Simulation summary

PET-OMat-S (machine-learned potential) gives TiNi (P4/nmm) a lowest Γ-point phonon frequency excluding acoustic modes (imaginary reported as negative) of 144.1 cm^-1.

B3LYP gives rhombohedral ordered Mg0.5Cd0.5Se (R3m) (-3.6% uniaxial strain along [0001], other dimensions held) a calculated band-gap energy of 2.72 eV.

PET-MAD-S 1.6 (machine-learned potential) gives monoclinic TaWRu4Ag2 (C2/m) an E_form of 0.27 eV per atom.

r2SCAN meta-GGA predicts that rhombohedral CdZn2S2Se (R3m) has a lowest Γ-point phonon frequency excluding acoustic modes (imaginary reported as negative) of 39.95 cm^-1.

DFT (PBEsol) gives hexagonal ZrAgAl (P-6m2) (+1.5% uniaxial strain along [0001]) a lowest Γ-point phonon frequency excluding acoustic modes (imaginary reported as negative) of 106.5 cm^-1.

optPBE-vdW gives KAuSi2 (P4/mmm) (remark: doubtful: the gap is so narrow that the bands may be inverted) a harmonic average of the effective mass of holes over crystal directions of 0.518 m₀.

HSE12s gives rhombohedral Cd4HgSeTe4 (R3m) a calculated minimum direct band gap of 0.845 eV.

r2SCAN meta-GGA gives hexagonal Ni3Sn a lattice parameter along the a axis of 5.245 Å, a cell length c of 4.208 Å, a mass per unit volume of 9.765 g cm⁻³, an average nearest-neighbor distance ⟨dNN⟩ of 2.538 Å, a shortest Sn–neighbor distance in the first coordination shell of 2.623 Å and a distance from Sn to its farthest first-shell neighbor of 2.631 Å. In experiments on it, a = 5.293, c = 4.244 Å (D0_19).